Simulation summary

DFT (r2SCAN) gives a Ga atom (bonded to 5 O; 3.92 Å from the defect) at interstitial H (charge -1; as a hydroxyl; nearest metals Ga at 2.5 Å, Ga at 2.5 Å, Ga at 2.6 Å, Ga at 3.0 Å and Ga at 3.1 Å) in amorphous GaZnO_x (Ga/Zn = 2/1) (remark: not checked against measurements; a learned potential made the glass; metals trap two of the electrons; includes a lasting rearrangement of the glass; without the cell's charged background, about 0.2 eV higher per unit of positive charge; with the core hole its sign may differ) an initial-state contribution to the Ga 1s binding energy shift from the average over Ga atoms in the defect-free film of -0.01 eV and a Ga 1s binding energy shift without final-state effects, relative to the same atom in the absence of the defect of 0.35 eV.

DFT (r2SCAN) gives a Ga atom (bonded to 4 O; 2.70 Å from the defect) at interstitial H (charge -1; as H on metal; nearest metals In at 1.8 Å, In at 2.2 Å, Ga at 2.7 Å, Zn at 2.8 Å and Ga at 2.9 Å) in amorphous In-Ga-Zn oxide (In:Ga:Zn = 2:1:2) (remark: not checked against measurements; a learned potential made the glass; usually not the lowest form at this charge; without the cell's charged background, about 0.2 eV higher per unit of positive charge; with the core hole its sign may differ) an initial-state contribution to the Ga 1s binding energy shift from the average over Ga atoms in the defect-free film of -0.12 eV and a Ga 1s binding energy shift without final-state effects, relative to the same atom in the absence of the defect of -0.18 eV.